Calculated properties

La2Rh3Si in R-3m by r²SCAN -> electric field gradient V_zz at Si -1.03 ×10²¹ V/m², Si quadrupolar asymmetry parameter η_Q 0.00
C12H9CoO4 in C2/c by r2SCAN+rVV10 -> electric field gradient V_zz at Co 15.5 ×10²¹ V/m², Co quadrupolar asymmetry parameter η_Q 0.13, magnitude of C_Q(Co) 157 MHz, highest Co NQR frequency 33.6 MHz
Eu3GaP3 in Cmce by r2SCAN+rVV10 -> electric field gradient V_zz at Ga -2.54 ×10²¹ V/m², Ga quadrupolar asymmetry parameter η_Q 0.61, magnitude of C_Q(Ga) 10.5 MHz, highest Ga NQR frequency 5.57 MHz
LuYO3 in Pnma by r²SCAN -> electric field gradient V_zz at Lu 15.0 ×10²¹ V/m², Lu quadrupolar asymmetry parameter η_Q 0.49, magnitude of C_Q(Lu) 1262 MHz, highest Lu NQR frequency 264 MHz, electric field gradient V_zz at Y -11.4 ×10²¹ V/m², Y quadrupolar asymmetry parameter η_Q 0.76
TiPd in P4/mmm by r²SCAN -> electric field gradient V_zz at Ti 0.37 ×10²¹ V/m², Ti quadrupolar asymmetry parameter η_Q 0.00, magnitude of C_Q(Ti) 2.21 MHz, highest Ti NQR frequency 0.474 MHz, electric field gradient V_zz at Pd -0.06 ×10²¹ V/m², Pd quadrupolar asymmetry parameter η_Q 0.00
Li4Tl3Pb in I4/mmm by r²SCAN -> electric field gradient V_zz at Li 0.03 ×10²¹ V/m², electric field gradient V_zz at Pb 10.2 ×10²¹ V/m², Pb quadrupolar asymmetry parameter η_Q 0.00
Bi2SnO5 in Pnma by r²SCAN -> electric field gradient V_zz at Sn 7.67 ×10²¹ V/m², Sn quadrupolar asymmetry parameter η_Q 0.46
YAgAu2Ga2 in P-3m1 by r²SCAN -> electric field gradient V_zz at Y -1.92 ×10²¹ V/m², Y quadrupolar asymmetry parameter η_Q 0.00, electric field gradient V_zz at Ga 8.70 ×10²¹ V/m², Ga quadrupolar asymmetry parameter η_Q 0.00, magnitude of C_Q(Ga) 36.0 MHz, highest Ga NQR frequency 18.0 MHz